First-principles data

compound	symmetry	system	theory	remark	result
reaction SiOF2(g) → SiOF(g) + F(g)	-	-	PBE0-D3(BJ)//ωB97X-D3(BJ)	not checked against measurements	bond dissociation energy at 0 K 5.96 eV
H_i near the interfaces of HfO2 with a SiO2 interlayer on Si(110)	-	5.2 Å into the amorphous HfO2 from interface 3, the second interface of SiO2 with HfO2, bonded to 1 O at charge +1, bonded to 2 Hf at charge -1	HISS	one site in one model; its depth differs with its charge; the same calculation in HSE06 missed its lab check	transition level above valence band of Si (+1/-1) 0.79 eV
SiI4 on a clean germanium (100) surface, p(2×2) reconstruction with asymmetric (buckled) dimers	-	molecularly adsorbed at 0.78 per nm²	rev-vdW-DF2//r2SCAN+rVV10	the same calculation in r2SCAN+rVV10 missed its lab check; partly dissociated, with a bond stretched by over 18%; at best metastable, as a reacted form is lower in r2SCAN+rVV10	adsorption energy (negative if bound) -1.69 eV
MoS2–WS2 bilayer stacked AbA–BaB with the upper WS2 layer rotated in plane by 180°	-	sites lettered from the bottom, anions in capitals, strained to a common lattice, in an applied vertical field D/ε0, positive upward, atoms held fixed, steps are vacuum above minus below, without the applied field's own drop	r2SCAN+rVV10	not checked against measurements	electrostatic potential step at 2 V/nm 2071.1 mV
the gas-phase ion-pair formation e⁻ + SiMe2F2 → SiMe2F⁺ + F⁻ + e⁻	-	-	r2SCAN-D4//ωB97X-D3(BJ)	not checked against measurements	thermochemical threshold energy at 0 K 10.42 eV
gas-phase electron-impact dissociative ionization e + MnH(CO)2 → MnH(CO)⁺ + CO + 2e	-	-	PBE0-D3(BJ)//ωB97X-D3(BJ)	not checked against measurements; a ground state's spin is unsure	thermochemical threshold energy at 0 K 7.64 eV
amorphous InGaZnO4 quenched at 270 K/ps	-	O atom (bonded to 2 Ga and 1 Zn; 3.35 Å from the defect) at an O vacancy holding one H (charge +1; as H on metal; the missing O was bonded to 1 In and 3 Zn; nearest metals Zn at 1.9 Å, Zn at 1.9 Å, Zn at 2.3 Å, In at 2.4 Å and Ga at 3.6 Å)	LAK on r2SCAN geometries	such values missed their lab check; a learned potential made the glass	quadrupole coupling C_Q of ¹⁷O 5.02 MHz
Ir(111) clean surface	-	reaction Hf(NMe2)4 → Hf(NMe2)3* + NMe2* (dissociative adsorption), slab model with a 1.02 nm² lateral cell	r2SCAN+rVV10	-	zero-point correction to the adsorption energy before reaction 0.02 eV; zero-point correction to the reaction energy (from the separated reactants to the product) -0.03 eV
antipolar orthorhombic (Pbca) Hf0.5Zr0.5O2 co-doped with 12.5 cat.% Al and 12.5 cat.% Nb	-	zero external stress, random alloy modelled by one Hf12Zr12Al4Nb4O64 SQS	DFT (PBEsol)	not checked against measurements	energy relative to the polar Pca21 phase 20.3 meV per formula unit
CH3 adlayer on the Mo/Si-terminated (110) surface of tetragonal MoSi2	-	slab area 1.25 × 10⁻¹⁴ cm² per cell	rev-vdW-DF2	-	work function (0.8 per nm²) 4.28 eV; mean Bader charge per adsorbate (0.8 per nm²) -0.67 e; work function (5.6 per nm²) 4.78 eV; mean Bader charge per adsorbate (5.6 per nm²) -0.46 e; work function (7.2 per nm²) 4.59 eV; mean Bader charge per adsorbate (7.2 per nm²) -0.54 e
LuSi	Cmcm, no. 63	0.2 atomic percent excess silicon	PBEsol + transition-state theory with r2SCAN vibrations	the same calculation in r2SCAN missed its lab check on diffusion in compounds; a lower path may exist	Arrhenius activation energy at 300 °C of the net-transport (not tracer) diffusivity of Lu (along a) 2.46 eV; log10 of the net-transport (not tracer) diffusivity of Lu in cm²/s at 100 °C (along a) -38.8; log10 of the net-transport (not tracer) diffusivity of Lu in cm²/s at 300 °C (along a) -27.2; log10 of the net-transport (not tracer) diffusivity of Lu in cm²/s at 400 °C (along a) -24.0
reaction Rh(CH3C(O)CHC(CH2)O)(cod)* → Rh(cod)* + CH3C(O)CHC(CH2)O* on Rh(211)	-	cod: 1,5-cyclooctadiene	harmonic transition-state theory on optB88-vdW//rev-vdW-DF2	the same calculation in rev-vdW-DF2 missed its lab check on barriers	log10 of the forward rate constant in s⁻¹ (200 °C) 5.6; log10 of the forward rate constant in s⁻¹ (300 °C) 6.9; log10 of the forward rate constant in s⁻¹ (400 °C) 7.8; log10 of the backward rate constant in s⁻¹ (300 °C, per site at unit coverages) 2.0
monoclinic HfO2	P21/c, no. 14	interstitial titanium, charge -1, spin 1/2, about C1 symmetry, nucleus: Ti with 6 O at 2.05 to 2.64 Å and 3 Hf at 2.51 to 2.79 Å, part of the defect and with the most spin	PBEsol on HSE06 geometries	-	net spin on the atom (in its Voronoi cell) 0.450 electrons
gas-phase dissociative ionization e⁻ + SiCl3(OSiMe3) → SiCl2(OSiMe3) + Cl⁺ + 2 e⁻	-	-	PBE0-D3(BJ)//ωB97X-D3(BJ)	not checked against measurements	thermochemical threshold energy at 0 K 17.68 eV
aqueous cleavage of the Si-O bond of Si(OH)2-O in the ring Si(OH)2O(SiH2O)3 (a cluster model of SiO2) by water	-	extra explicit H2O: 3, medium: pure water, mechanism: associative	PBE0-D3(BJ)/SMD//B3LYP-D4	this method missed its lab check; the change with temperature is unreliable	log10 of the Eyring rate per bond in s⁻¹ (80 °C, in pure water) -1.2; log10 of the Eyring rate per bond in s⁻¹ (160 °C, in pure water) -0.5
MgAl2O4 spinel	Fd-3m	As on Mg's site	r2SCAN with HSE06 band edges	the host's gap may be too narrow	transition level above valence band (+1/0) 4.75 eV; transition level below conduction band (+1/0) 2.43 eV; transition level above valence band (0/-1) 5.75 eV; transition level below conduction band (0/-1) 1.43 eV
reaction GeF2(OH)2(g) + e⁻ → GeF(OH)2(g) + F⁻(g)	-	-	B2GP-PLYP-D3(BJ)//ωB97X-D3(BJ)	not checked against measurements	thermochemical threshold energy at 0 K 2.06 eV
3-ML H-MoTe2 with AbA/CaC/AbA interlayer registry	-	bottom-up stacking notation, uppercase anions	HSE06 on r2SCAN+rVV10 geometries	not checked against measurements	share of the conduction band minimum on layer 2 from the bottom 56 %; share of the conduction band minimum on layer 3 from the bottom 22 %
gas-phase reaction PCl5 → PCl4 + Cl	-	-	r2SCAN-D4//PBE0-D3(BJ)	-	bond dissociation enthalpy at 298 K 218.5 kJ/mol
a-InGaZnO (In:Ga:Zn = 3:1:1)	-	11 O atoms (those within 4 Å of the defect) at interstitial H (charge -1; as H on metal; nearest metals In at 1.8 Å, Ga at 1.9 Å, In at 2.8 Å, In at 3.0 Å and In at 3.2 Å)	r2SCAN meta-GGA	not checked against measurements; a learned potential made the glass; usually not the lowest form at this charge; without the cell's charged background, about 0.2 eV higher per unit of positive charge	mean initial-state O 1s binding-energy shift (relative to the same atoms without the defect) -0.16 eV
a-Ta2O5 slab with 4.7 surface OH per nm²	-	(cyclopentadienyl)trimethoxohafnium adsorbed, 1.27 nm² periodic slab, gas held at 10 Pa	transition-state theory on HSE06-D3(BJ)//r2SCAN+rVV10	not checked against measurements; includes a rearrangement of the surface; one patch of a glass that a learned potential made; the slab has a lower form	log10 of the equilibrium fractional coverage by the intact molecule, ignoring reactions (250 °C) -0.1
LaPdCd	P-62m	r2SCAN structure	LAK + Boltzmann transport with a constant mean free path	the same calculation in r2SCAN missed its lab check	ordinary weak-field Hall coefficient at 295 K (negative if electron-like) (field along a) -1.01 ×10⁻¹⁰ m³/C; ordinary weak-field Hall coefficient at 295 K (negative if electron-like) (field along c) -2.03 ×10⁻¹⁰ m³/C; ordinary weak-field Hall coefficient at 295 K (negative if electron-like) (averaged over directions) -1.35 ×10⁻¹⁰ m³/C
fluorinated monoclinic ZrO2(001), with 7.5 bridging F per nm²	-	recoil ejection of F from the surface, T = 0 K, cell area A = 1.07 nm², outward recoil ⊥ surface, outermost F bound to 2 substrate Zr atoms	r2SCAN+rVV10 on r2SCAN geometries	not checked against measurements	frozen-atom removal energy (to take neutral F far away with every atom frozen) 7.11 eV
O-covered Mo(110) (0.50 ML, threefold sites, 2×1)	-	surface Mo atom (bonded to O and 10 Mo, and to O of the adsorbate; 1.0 Å below the adsorbate-free surface's top heavy atom) beside intact adsorbed CO2, surface coverage 0.89 nm⁻²	PBEsol ΔSCF on r2SCAN+rVV10 geometries	-	core-level Mo 3d5/2 binding energy (from the Fermi level, calibrated to one measured line) 228.25 eV; core-level Mo 3d5/2 binding-energy shift (relative to the substrate's own line) 0.36 eV